First-principles data

At the RPBE-D3//r2SCAN+rVV10 level, B2H6 adsorbed on Si(100)-(2×1), with one H on each dimer atom (coverage 0.85 per nm², intact) (remark: not checked against measurements) shows an adsorption energy, negative when adsorption is favourable of -0.19 eV. At the RPBE//rev-vdW-DF2 level, C₂H₂* on Cu(111) (remark: the same calculation in rev-vdW-DF2 missed its lab check) shows a surface binding energy of the adsorbate, E_b (negative if bound) of -0.75 eV and a ΔE_f [CH₄(g)/H₂(g) reference] of 3.78 eV.